gaseous ZnCpMe, name: (cyclopentadienyl)(methyl)zinc; PBE0-D3(BJ)//ωB97X-D3(BJ) (remark: not checked against measurements); vertical ionization energy: 8.55 eV; IP_ad (cation rearranges during geometry optimization): 8.02 eV
gaseous Si(NEt2)(OMe)3, name: (diethylamino)trimethoxysilane; B2GP-PLYP-D3(BJ)//ωB97X-D3(BJ) (remark: not checked against measurements); vertical ionization energy: 8.22 eV; ionization energy (adiabatic): 7.47 eV